DFT results

Crystal & Symmetry & Functional & Result \\
\hline
K3AuCl6 & P21/c & r²SCAN+rVV10 & energy above the convex hull 32 meV per atom; cohesive energy E_c 3.03 eV per atom; crystallographic density D_x 3.16 g/cm³; formation energy with SOC -1.587 eV per atom \\
MnAgZn2 & Fm-3m & r2SCAN & absorptive part of the interband relative permittivity at 3 eV 9.8; absorptive part of the interband relative permittivity at 5 eV 7.3 \\
ordered Mg0.75Zn0.25Pt3 & P4/mmm & r2SCAN & bandwidth of hyperbolic dispersion 0.00 eV; avg. Im ε_inter for λ from 800 to 2500 nm 35 \\
Cu2In2O5 & Pna2_1 & r2SCAN & 11 component of the elastic stiffness tensor in Voigt notation 250 GPa; 12 component of the elastic stiffness tensor in Voigt notation 85.6 GPa; 13 component of the elastic stiffness tensor in Voigt notation 116 GPa; 22 component of the elastic stiffness tensor in Voigt notation 207 GPa; 23 component of the elastic stiffness tensor in Voigt notation 98.2 GPa; 33 component of the elastic stiffness tensor in Voigt notation 268 GPa \\